- α-quartz SiO₂(0001) surface with 9.7 geminal OH groups per nm², etch step (*O)2SiF(OH) + HCl(g) → (*O)2SiClF + H2O(g) (HCl replacing OH), lateral cell size: 1.44 nm²: transition-state theory on HSE06-D3(BJ)//r2SCAN+rVV10 with a ωB97M-V cluster correction (remark: r2SCAN+rVV10 missed its lab check on barriers) common logarithm of the rate in s⁻¹ per empty site for crossing the barrier from the gas at 1 Torr and 25 °C -14.9, common logarithm of the rate in s⁻¹ per empty site for crossing the barrier from the gas at 1 Torr and 250 °C -7.7, common logarithm of the rate in s⁻¹ per empty site for crossing the barrier from the gas at 1 Torr and 600 °C -3.9, log₁₀ of the surface reaction rate constant k (s⁻¹) from the adsorbed state at 25 °C -8.8, log₁₀ of the surface reaction rate constant k (s⁻¹) from the adsorbed state at 250 °C 0.0
- otherwise Cl-passivated Si(001)-(2 × 1) surface, reaction Ge2H6(g) → Ge2H5* + H* (dissociative adsorption) at the two atoms of one dimer (bare Si and bare Si), computational cell spanning 2.36 nm^2: transition-state theory on RPBE//r2SCAN+rVV10 (remark: r2SCAN+rVV10 missed its lab check on barriers) log_10 r for barrier crossing from the gas phase (r in s⁻¹ per unoccupied site, p = 1 Torr, T = 400 °C) -0.4, log_10 r for barrier crossing from the gas phase (r in s⁻¹ per unoccupied site, p = 1 Torr, T = 600 °C) 0.2, log_10 r for barrier crossing from the gas phase (r in s⁻¹ per unoccupied site, p = 1 Torr, T = 800 °C) 0.5, log_10 r for barrier crossing from the gas phase (r in s⁻¹ per unoccupied site, p = 1 Torr, T = 1000 °C) 0.8
- H-terminated Si(001)-(2×1) except at the reaction site, reaction GeH4(g) → GeH3* + H* (dissociative adsorption) at the two atoms of one dimer (bare Ge and bare Ge), 2.36 nm² simulation cell: transition-state theory on ωB97M-V//r2SCAN+rVV10 with a CCSD(T) cluster correction (remark: r2SCAN+rVV10 missed its lab check on barriers) lg(r/s⁻¹) per free surface site, gas → TS, 1 Torr, 400 °C -0.2, lg(r/s⁻¹) per free surface site, gas → TS, 1 Torr, 600 °C 0.6, lg(r/s⁻¹) per free surface site, gas → TS, 1 Torr, 800 °C 1.1, lg(r/s⁻¹) per free surface site, gas → TS, 1 Torr, 1000 °C 1.6, log10 k (s⁻¹) for barrier crossing from the adsorbed state, 400 °C 7.1, log10 k (s⁻¹) for barrier crossing from the adsorbed state, 600 °C 8.3
- unpassivated, adsorbate-free Ge(001) surface, 2×1, reaction SiHCl3(g) → SiCl3* + H* (dissociative adsorption) at neighbouring atoms of two dimers in one row (bare Ge and bare Ge), 2.56 nm² simulation cell: transition-state theory on HSE06-D3(BJ)//r2SCAN+rVV10 (remark: r2SCAN+rVV10 missed its lab check on barriers) lg(r/s⁻¹) per free surface site, gas → TS, 1 Torr, 300 °C 1.8, lg(r/s⁻¹) per free surface site, gas → TS, 1 Torr, 400 °C 1.7, lg(r/s⁻¹) per free surface site, gas → TS, 1 Torr, 500 °C 1.6, log10 k (s⁻¹) for barrier crossing from the adsorbed state, 300 °C 8.0, log10 k (s⁻¹) for barrier crossing from the adsorbed state, 400 °C 8.6, log10 k (s⁻¹) for barrier crossing from the adsorbed state, 500 °C 9.0
- β-Si₃N₄(0001) surface with 6.0 Cl atoms and 6.0 NH groups per nm², etch step (*N)2(*NH)SiCl + H2O(g) → (*N)2(*NH)Si(OH) + HCl(g) (H2O replacing Cl), lateral cell size: 1.50 nm²: transition-state theory on rev-vdW-DF2//r2SCAN+rVV10 (remark: r2SCAN+rVV10 missed its lab check on barriers) common logarithm of the rate in s⁻¹ per empty site for crossing the barrier from the gas at 1 Torr and 25 °C -17.9, common logarithm of the rate in s⁻¹ per empty site for crossing the barrier from the gas at 1 Torr and 250 °C -9.5, common logarithm of the rate in s⁻¹ per empty site for crossing the barrier from the gas at 1 Torr and 600 °C -5.0, log₁₀ of the surface reaction rate constant k (s⁻¹) from the adsorbed state at 25 °C -11.4